Q: What does HSE06 give for LiTi2I6 [P-1]?
A: The calculated minimum vertical gap between the valence and conduction bands is 1.23 eV and the calculated Eg (with SOC) is 1.20 eV.

Task: estimate the r2SCAN result for monoclinic Ti9SnO20 [C2/m, no. 12].
Answer: Pugh's ductility index (B/G) 1.98, speed of sound (longitudinal) 8.62 km s⁻¹, vt 4.74 km s⁻¹, average acoustic velocity 5.28 km s⁻¹, Debye temperature 716 K and minimum phonon thermal conductivity 2.1 W/(m·K)

Task: estimate the r2SCAN result for orthorhombic Y3Co3Si7 [Amm2, no. 38].
Answer: unscreened Drude plasma energy 3.44 eV, lowest bare plasma energy over all polarisations 2.05 eV, lowest plasmon energy ħω_pl 17.34 eV, −Re(ε)/Im(ε) at a wavelength of 633 nm 0.02, opaque-surface solar absorptance α_sol 44 % and daylight transmittance of a 10 nm film 24 %

Task: estimate the r2SCAN shifted to the HSE06 gap result for tetragonal SrCaSn [P4/nmm, no. 129].
Answer: calculated absorption onset relative to the band gap 0.38 eV, lowest photon energy with direct absorption coefficient α_dir ≥ 10 μm⁻¹ 1.34 eV, direct optical absorption coefficient α at λ = 589 nm 46 per μm and theoretical maximum power conversion efficiency of a 0.5 μm thick solar cell from direct absorption 15.0 %

Task: estimate the r2SCAN result for orthorhombic Fe3RhPd2 [Cmmm, no. 65].
Answer: reflectance at a wavelength of 450 nm 60 %, reflectance at a wavelength of 550 nm 60 %, reflectance at a wavelength of 633 nm 60 % and reflectance at a wavelength of 650 nm 60 %

Task: estimate the r2SCAN shifted to the HSE06 gap result for rhombohedral CaTi4(AsO4)6 [R-3, no. 148].
Answer: long-wavelength refractive index 1.86, high-frequency relative permittivity 3.46, n at 589 nm 1.90, optical anisotropy Δn in the long-wavelength limit 0.007, birefringence (λ = 589 nm) 0.008 and Abbe coefficient 27

Task: estimate the r2SCAN result for monoclinic LiTiVSe4 [Cm, no. 8].
Answer: μ_0M_s 0.16 T and spin polarization P at the Fermi energy 91 %

Task: estimate the r2SCAN result for Ba4Ru3PoO12 [C2/m].
Answer: average electron effective mass 7.10 m0

Q: What does r2SCAN+U give for triclinic Cs2V2O(PO4)2 [P-1, no. 2]?
A: The volume is 18 Å3/atom.

Q: What does r2SCAN give for tetragonal ThMgGe2 [I4/mmm, no. 139]?
A: The average interband contribution to Im(ε) in the 800–2500 nm range is 29.

Task: estimate the r2SCAN+rVV10 result for monoclinic Ba2PtSb2 [C2/m, no. 12].
Answer: calculated bandgap 0.0 eV

Q: What does r2SCAN give for tetragonal NbVFe2 [P4/mmm, no. 123]?
A: The average net Bader charge per Nb atom is 0.68 e, the average net Bader charge per V atom is 0.80 e and the average net Bader charge per Fe atom is -0.74 e.